TiGeO4 (P2_1/c) by r2SCAN → dE_g/dP 5.7 meV/GPa, computed dE_g/d ln V -1.38 eV, computed logarithmic volume derivative of the minimum direct bandgap -1.38 eV, bulk modulus B 240 GPa
BaFe(CO3)2 (P-1) by r²SCAN+U → dE_g/dP -39.2 meV/GPa, computed dE_g/d ln V 2.51 eV, normalized volume derivative of the magnetic moment, (V/M)(dM/dV) 0.02, bulk modulus B 63.9 GPa
zinc nickel oxide (ZnNi2O4) (I4_1/a) by r²SCAN+U → dE_g/dP 4.2 meV/GPa, computed dE_g/d ln V -0.81 eV, computed logarithmic volume derivative of the minimum direct bandgap -1.53 eV, normalized volume derivative of the magnetic moment, (V/M)(dM/dV) 1.18, bulk modulus B 190 GPa
Sr2CrTaO6 (I4/m) by r²SCAN+U → dE_g/dP -16.9 meV/GPa, computed dE_g/d ln V 3.03 eV, normalized volume derivative of the magnetic moment, (V/M)(dM/dV) 0.19, bulk modulus B 180 GPa
MgCrSF5 (P-1) by r²SCAN+U → dE_g/dP 7.7 meV/GPa, computed dE_g/d ln V -0.39 eV, computed logarithmic volume derivative of the minimum direct bandgap -0.76 eV, normalized volume derivative of the magnetic moment, (V/M)(dM/dV) 0.02, bulk modulus B 51.0 GPa
Na4Sn4(C2O4)3F6 (P-1) by r2SCAN → dE_g/dP -264 meV/GPa, computed dE_g/d ln V 4.77 eV, computed logarithmic volume derivative of the minimum direct bandgap 5.28 eV, bulk modulus B 18.1 GPa
LiBC2O4F2 (Cmcm) by r2SCAN → dE_g/dP -54.5 meV/GPa, computed dE_g/d ln V 0.96 eV, computed logarithmic volume derivative of the minimum direct bandgap 0.67 eV, bulk modulus B 17.6 GPa
NH4NiGa2(PO4)3·2H2O (C2/c) by r²SCAN+U → dE_g/dP 39.8 meV/GPa, computed dE_g/d ln V -3.11 eV, normalized volume derivative of the magnetic moment, (V/M)(dM/dV) -0.02, bulk modulus B 78.1 GPa
Fe2Al9Si4O24 (C2/m) by r²SCAN+U → dE_g/dP 0.0 meV/GPa, computed dE_g/d ln V 0.01 eV, computed logarithmic volume derivative of the minimum direct bandgap -0.01 eV, normalized volume derivative of the magnetic moment, (V/M)(dM/dV) 0.02, bulk modulus B 197 GPa
KWO(P2O7) (P21/c) by r²SCAN+U → dE_g/dP 61.5 meV/GPa, computed dE_g/d ln V -2.31 eV, computed logarithmic volume derivative of the minimum direct bandgap -1.78 eV, normalized volume derivative of the magnetic moment, (V/M)(dM/dV) 0.03, bulk modulus B 37.5 GPa
C7H10CoN2O11 (P-1) by r²SCAN+U+rVV10 → dE_g/dP -94.6 meV/GPa, computed dE_g/d ln V 2.23 eV, computed logarithmic volume derivative of the minimum direct bandgap 2.32 eV, normalized volume derivative of the magnetic moment, (V/M)(dM/dV) -0.01, bulk modulus B 23.5 GPa
Cr5(PO4)4 (P-1) by r²SCAN+U → dE_g/dP -12.6 meV/GPa, computed dE_g/d ln V 1.06 eV, normalized volume derivative of the magnetic moment, (V/M)(dM/dV) 0.09, bulk modulus B 83.9 GPa
nickel cobalt vanadium oxide (Ni2CoV2O8) (Cmce) by r²SCAN+U → dE_g/dP -16.6 meV/GPa, computed dE_g/d ln V 2.30 eV, computed logarithmic volume derivative of the minimum direct bandgap 2.19 eV, normalized volume derivative of the magnetic moment, (V/M)(dM/dV) -0.01, bulk modulus B 138 GPa
lanthanum aluminum oxide (LaAl3O6) (C2/c) by r2SCAN → dE_g/dP 27.5 meV/GPa, computed dE_g/d ln V -2.72 eV, computed logarithmic volume derivative of the minimum direct bandgap -4.09 eV, bulk modulus B 98.8 GPa
BaAu2SnSe3S (P1) by r²SCAN+rVV10 → dE_g/dP -146 meV/GPa, computed dE_g/d ln V 4.57 eV, computed logarithmic volume derivative of the minimum direct bandgap 4.69 eV, bulk modulus B 31.3 GPa
RbNdP4O12 (C2/c) by r2SCAN (remark: 4f levels left out) → dE_g/dP 148 meV/GPa, computed dE_g/d ln V -4.64 eV, computed logarithmic volume derivative of the minimum direct bandgap -4.50 eV, bulk modulus B 31.3 GPa